At the DFT (r2SCAN) level, a thin (110)-oriented layer of Al3Rh2Ti (about 8 Å thick (on the ordered crystal's own axes), with Cu for the outermost Al) shows a calculated energy band gap of 0.00 eV.
According to WC, hexagonal RhIr3 (0001) (P63/mmc) (11.0 Å film) has a calculated energy band gap of 0.00 eV.